According to HSE06, the hafnium aluminum boride Hf3Al2B4 (space group R32) (remark: doubtful: the cell and its end members may not have kept one structure) has an energy of mixing from HfB2 and HfAl2 in the P6/mmm structure of 284.1 meV/atom.